amorphous InGaZnO_x (In/Ga/Zn molar ratio 4/1/1), O atom (neighbours In at 2.14 Å (which has 6 O), In at 2.18 Å (6 O), In at 2.24 Å (5 O), In at 2.40 Å (5 O)), quench 7, defect-free, rearranged to lower energy, 1 eV broadening, energies calibrated to expt. ZnO peak | LAK with a full core hole on r2SCAN geometries (remark: such values missed their lab check; a learned potential made the glass) | onset of the O K-edge absorption (where the cross-section reaches 0.25 Mb) 531.47 eV | centroid of the O K-edge absorption (over 528 to 548 eV) 537.98 eV | peak energy of the O K-edge absorption (1st of 2 peaks) 533.4 eV | peak energy of the O K-edge absorption (2nd of 2 peaks) 538.6 eV